First-principles data

Formula, Symmetry, System, Functional, Remark, Result
δ-MoN, P63mc, "Ag substituting for Mo (site 1 of 2), 1 in 16", OFR2, -, density of states within about 0.4 eV of the Fermi level 0.426 states/eV per atom
Na3Ba3As2Bi, P-62m, "(10-10) surface, 21.2 Å film", HISS+SOC, -, electron affinity 1.5 eV
Sc₂AgGa₂, P4/mbm, "(100) facet, 13.4 Å thin film", optB88-vdW, doubtful: it includes the strain energy of another functional's geometry, surface energy 1.6 J/m²
TaNbC2, R3m, "(11-20) surface, 6.2 Å film", HSE12s+SOC, doubtful: it includes the strain energy of another functional's geometry, surface energy 3.6 J/m²
LiNbO2, P63/mmc, "Mn substituting for Li, 12.5% Mn", PBEsol+SOC, -, "net spin moment of the cell 4.005 μB; largest spin moment on one atom 4.102 μB; largest orbital moment on one atom, in size 0.046 μB"
In₂CrTeO₈, Cmmm, "Br replacing O (BrO) (next to 1 Cr), substitution level 1/16", r2SCAN+rVV10, -, net spin moment of the cell 5 μB; largest spin moment on one atom 2.326 μB
Hf3N, R-3c, "Ti substituting for Hf, 1 in 24", OFR2, -, density of states within about 0.4 eV of the Fermi level 0.645 states/eV per atom
PtPd14Bi, Amm2, "neutral Pt-on-Pd antisite (site 7 of 7), 32-atom cell", r2SCAN meta-GGA, -, density of states within about 0.4 eV of the Fermi level 1.435 states/eV per atom